Calculations on the reaction MoCp(CO)2(NO)* → Mo(CO)2(NO)* + (Cp)* on Mo(110) precovered with 11.4 H per nm² (supercell area of 1.75 nm²) with harmonic transition-state theory on rev-vdW-DF2 (remark: this method missed its lab check on clean surfaces' barriers; DFT didn't follow the whole path; may be too fast, as any rise to the separated fragments isn't counted) yield a log10 of the probability of reaction per impinging gas molecule at 300 °C, provided the layer does not block it of 0.0.
With harmonic transition-state theory on optB88-vdW//rev-vdW-DF2, we obtain for the reaction Ru(cymene)(chd)* → Ru(cyclo[CH2CHCHCHCHCH])(cymene)* + H* on Ru(0001) precovered with 5.7 NH per nm² (1.59 nm² cell, chd: 1,3-cyclohexadiene, cymene: p-cymene) (remark: the same calculation in rev-vdW-DF2 missed its lab check on clean surfaces' barriers; any barrier to entering the layer is left out; may be too fast, as any rise to the separated fragments isn't counted) a log10 of the probability of reaction per impinging gas molecule at 300 °C, provided the layer does not block it of -1.6.
Calculations on the surface reaction CH3OH_ads → CH2OH_ads + H_ads on Ir(111) with 13.6 × 10¹⁴ cm⁻² of preadsorbed F (supercell area of 1.03 nm²) with harmonic transition-state theory on r2SCAN+rVV10//rev-vdW-DF2 (remark: the same calculation in rev-vdW-DF2 missed its lab check on clean surfaces' barriers; any barrier to entering the layer is left out) yield a log10 of the probability of reaction per impinging gas molecule at 300 °C, provided the layer does not block it of 0.0.
Calculations on the conversion of surface-bound N2H4 to surface-bound NH2NH and one H adatom on Rh(111) with acac preadsorbed at an areal density of 1.9 nm⁻² (1.57 nm² cell, acac: acetylacetonate) with harmonic transition-state theory on rev-vdW-DF2 (remark: this method missed its lab check on clean surfaces' barriers; the barrier may be too high, as the path starts above the reactants' lowest state; any barrier to entering the layer is left out) yield a log10 of the probability of reaction per impinging gas molecule at 300 °C, provided the layer does not block it of 0.0.